DFT results

Task: estimate the rev-vdW-DF2 result for an ordered monolayer of the thiol C8H18S (R-SH → RS* + ½ H2, R = octyl) on unfunctionalized RuAl(110) (5.32 molecules/nm², 2 per cell) (remark: this kind of calculation missed its lab check; r2SCAN+rVV10's magnetism here may be an artefact; such changes were mostly too negative).
Answer: change in work function after coating (Δφ) -1.42 eV